Task: estimate the r²SCAN+rVV10//rev-vdW-DF2 result for the reaction Ru(cymene)(tmm)(g) + 14 O2(g) → Ru(s) + 14 CO2(g) + 10 H2(g) (cymene: p-cymene, tmm: trimethylenemethane) (remark: this method missed its lab check, putting depositions too far uphill).
Answer: reaction energy (electronic) -53.08 eV, free energy change of the reaction at 200 °C, 1 bar of each gas -59.39 eV, free energy change of the reaction at 300 °C, 1 bar of each gas -60.40 eV and free energy change of the reaction at 400 °C, 1 bar of each gas -61.44 eV

Task: estimate the rev-vdW-DF2 result for Mo(PF3)6 (g) + 6 N2O (g) = Mo (s) + 6 POF3 (g) + 6 N2 (g) (remark: this method missed its lab check, putting depositions too far uphill).
Answer: reaction energy (electronic) -15.22 eV, free energy change of the reaction at 200 °C, 1 bar of each gas -19.10 eV, free energy change of the reaction at 300 °C, 1 bar of each gas -19.83 eV and free energy change of the reaction at 400 °C, 1 bar of each gas -20.55 eV